With DD-RSH-CAM, we obtain for a fluorine-on-sulfur substitution (FS) in 2H-molybdenum disulphide (#194) a nearest-neighbour distance dNN of F (neighbour: Mo), charge 0 of 2.13 Å, an off-center displacement of F (charge state 0) of 0.36 Å, a nearest-neighbour distance dNN of F (neighbour: Mo), charge -1 of 2.12 Å and an off-center displacement of F (charge state -1) of 0.49 Å.